* orthorhombic Ga2Ba3Ge2 [Immm]: r2SCAN meta-GGA density of states N(E) averaged over approximately EF ± 0.2 eV 0.335 states/eV per atom, VRH shear modulus G 24.03 GPa, Young's modulus (Voigt–Reuss–Hill average) 59.17 GPa, νH 0.231, isotropic aggregate VP 3.602 km s⁻¹, polycrystalline shear wave velocity 2.130 km s⁻¹
* Mn3Sn2 [Pnma]: N12 net magnetic moment μ 1.25 Bohr magnetons per atom
* monoclinic Sr2Cs2STe2 [C2/m]: MACE-MPA-0+D3(BJ) (machine-learned potential) formation enthalpy -1.43 eV/atom
* orthorhombic Pb2NiBa [Cmcm], under uniaxial strain of +1% in the [100] direction, other dimensions fixed: HSE03 calculated electronic band gap 0.00 eV
* monoclinic NbTiGe2Si2 [C2]: SCAN density of states N(E) averaged over approximately EF ± 0.2 eV 0.282 states/eV per atom
* tetragonal CO2 [P42/mnm], initialized in the P41212 phase: RPA@r²SCAN energy per atom referenced to the P42/mnm structure -0.04 meV/atom
* tetragonal Cu6LaAs2 [P4/mmm]: optB88-vdW calculated electronic band gap 0.00 eV
* rhombohedral Au3Pt4 [R3], constrained to the Pt4Cu3 lattice: HSE06 hybrid DFT density of states N(E) averaged over approximately EF ± 0.2 eV 0.405 states/eV per atom
* orthorhombic GaTlO2 [Ima2]: HSE06+BSE BSE refractive index at 589 nm 2.609
* Lu3CuSiSe7 [P63]: PBE0 calculated electronic band gap 3.30 eV
* monoclinic Pt3VS8 [C2/m]: r²SCAN+rVV10 net magnetic moment μ 0.10 Bohr magnetons per atom
* rhombohedral AgYSe2 [R-3m]: PBE0 calculated minimum vertical band gap 3.679 eV
* tetragonal AgLuS2 [I41md], at a pressure of 6 GPa: mBEEF (remark: doubtful: the result may have an error that comes from the set-up or the analysis) effective mass of electrons 0.40 m_0
* tetragonal Al3AgCuCo [I4/mmm]: r2SCAN meta-GGA crystal density 6.434 g/cc, average nearest-neighbor distance 2.529 Å, a 4.107 Å, lattice parameter c 19.05 Å, average Cu-site bond length (8 nearest neighbors) 2.499 Å
* tetragonal Al2CoPd2MnTi2 [P-4m2]: HSE06 hybrid DFT (remark: doubtful) net magnetic moment μ 0.24 Bohr magnetons per atom
* monoclinic GaAl2InSb3As [Pm]: r2SCAN meta-GGA volume 29.0 Å³/atom
* monoclinic InAlZr4 [Cm]: PET-OMat-S (machine-learned potential) polycrystalline shear wave velocity 2.772 km s⁻¹, θD^el 330.4 K
* monoclinic InAg3P2O8 [C2/m], +3% isotropic strain within the (001) plane: r2SCAN meta-GGA effective mass of electrons 0.42 m_0
* monoclinic OsKOCl4 [C2/m]: r²SCAN+D3(BJ) shortest O nearest-neighbour distance 1.853 Å, largest O–ligand distance in the first coordination shell 1.853 Å
* ScAgMo2O8 [P-3m1]: PET-MAD-S 1.6+D3(BJ) (machine-learned potential) (remark: without LO-TO splitting) ω_max(Γ) 951 1/cm
* trigonal Au2C2N2TeSe [P3m1]: DFT (PBEsol) volume 25.4 Å³/atom
* tetragonal Cu2Mn2N [P4/mmm]: DFT (PBEsol) net magnetic moment μ 1.20 Bohr magnetons per atom
* orthorhombic C2Cl4N3P [Cmcm], at a pressure of 1.5 GPa: SevenNet-l3i5+D3(BJ) (machine-learned potential) volume 17.9 Å³/atom
* hexagonal PtCoFe [P63/mmc]: EAM (force field) VRH shear modulus G 56.58 GPa, Young's modulus (Voigt–Reuss–Hill average) 156.8 GPa, C11 378.7 GPa, C12 207.8 GPa, C13 134.0 GPa, C33 359.1 GPa
* CS14 [R-3m], at 1 GPa: r²SCAN+D3(BJ) (remark: without LO-TO splitting) ω_max(Γ) 1552 1/cm
* monoclinic Zn2Hg4SeTe5 [Cm]: PET-MAD-S 1.6 (machine-learned potential) volume 32.0 Å³/atom
* rhombohedral TaNaO2 [R3m]: SevenNet-l3i5 (machine-learned potential) formation enthalpy -2.17 eV/atom
* cubic AlAgNiTi [F-43m]: HSE06 hybrid DFT density of states N(E) averaged over approximately EF ± 0.2 eV 0.368 states/eV per atom, Fermi velocity averaged over the Fermi surface 3.404 10⁵ m/s, VRH shear modulus G 33.92 GPa, Young's modulus (Voigt–Reuss–Hill average) 93.98 GPa, C11 215.2 GPa, C12 64.01 GPa
* Nb2Ga [I4/mmm]: DFT (PBEsol) formation enthalpy -0.22 eV/atom
* trigonal Pt2Ge3 [P-3m1]: r2SCAN meta-GGA formation enthalpy -0.19 eV/atom
* monoclinic Sn4Ge2S3Te3 [Pm]: HLE17 calculated electronic band gap 0.47 eV
* trigonal AlCo2Si2 [P-3m1]: PET-MAD-S 1.6 (machine-learned potential) volume 12.0 Å³/atom